Simulation summary

According to DFT-PBE, Al4AsPSb2 (#6) (remark: doubtful) has a static dielectric constant ε0 of 12.7.

At the DFT (LDA) level, orthorhombic CaHfO3 (+1.5% biaxial strain in the (100) plane) shows a cell volume per atom of 12.4 A^3/atom.

According to DFT (LDA), Cd3CS (Pmmm) has a softest optical mode frequency at q = 0 (negative if unstable) of -84.44 cm^-1.

At the PET-OMAD-S (machine-learned potential) level, scandium indium aluminum nitride (ScInAlN3) (#8) shows a cell volume per atom of 13.2 A^3/atom.

According to SevenNet-0 (machine-learned potential), HfZrCN (#10) (started as P2/m (form 2)) has a cell volume per atom of 12.4 A^3/atom.

According to MACE-MPA-0 (machine-learned potential), sodium chromium oxide (NaCrO2) (#12) has a cell volume per atom of 10.9 A^3/atom.

According to GFN1-xTB (tight binding), kochkarite (PbBi4Te7) (#164) (+0.8% uniaxial strain along [11-20]) has a cell volume per atom of 30.3 A^3/atom.

At the SevenNet-l3i5 (machine-learned potential) level, CrFeCuIn intermetallic (#99) (remark: not the ground state) shows a softest optical mode frequency at q = 0 (negative if unstable) of 135.1 cm^-1.

At the vdW-DF-cx level, A15 Nb3Sn (Pm-3n) shows a N(E) within ~0.2 eV of EF of 1.496 states/eV per atom.

According to DFT-PBEsol, a two-dimensional crystal of PdSeO3 (+3% biaxial strain in its plane) has a strain-induced change in total energy of 1.891 meV per atom and a mean normal membrane stress (tension positive) of 0.513 N/m.

According to DFT-PBE, B2 CoAl (+1% uniaxial strain along [111]) (remark: without LO-TO splitting) has a highest-frequency Γ mode without LO–TO splitting of 329 cm^-1.

As measured, unstrained AlN (hexagonal, P63mc) has a band gap of 6.3 eV. According to DFT-PBE, 2H-AlN (+2.4% shear strain between [0001] and [11-20]) has a computed band gap of 4.22 eV.